Simulation summary

Crystal, Symmetry, Case, Theory, Result
Ge3Si, "P3m1, #156", (0001) in-plane biaxial strain of -1.2%, GFN1-xTB (tight binding), "strain energy per atom 3.439 meV/atom; average in-plane normal stress (+ tensile, − compressive) -1.980 GPa"
LaPtBi, "P-6m2, #187", external pressure of 2 GPa, WC, volume 25.4 Å³/atom